indium(II) sulfide (P-6m2) was studied in PBE+D3(BJ), where its lattice parameter a equals 3.880 Å and its c equals 16.07 Å.